Computed values

At the one-shot HSE06 on r2SCAN+rVV10 orbitals and geometries level, a free-standing (100) film of 6 cation layers cut from polar orthorhombic (Pca21) HfO2 (polar axis c, with 2 × (O replaced by NH) on each face per 25 Å² cell) (remark: not checked against measurements; the bare film is only metastable) shows a ΔE_rxn of the bare slab with NH3, evolving H2O, per O exchanged for NH (negative if exothermic) of 1.008 eV. According to one-shot HSE06 on r2SCAN+rVV10 orbitals and geometries, a freestanding (010)-oriented Hf0.5Zr0.5O2 thin film 6 cation layers thick, cut from the ferroelectric orthorhombic Pca2_1 phase (P ∥ c, alternating Hf/Zr planes, 2 NH3(ads)/27 Å² on each face) (remark: not checked against measurements; the bare film is only metastable) has an average adsorption energy E_ads per NH3 molecule, referenced to the clean slab (negative if favourable) of -1.024 eV. At the r2SCAN on r2SCAN+rVV10 geometries level, a free-standing (111) film of 5 cation layers cut from cubic (Fm-3m) ZrO2 (with 2 H2O taken up on each face per 45 Å² cell) (remark: the same calculation in r2SCAN+rVV10 missed its lab check; the film left that phase as it relaxed, and what it became depends on the search; the bare film was held to its symmetry) shows an average adsorption energy E_ads per H2O molecule, referenced to the clean slab (negative if favourable) of -1.567 eV.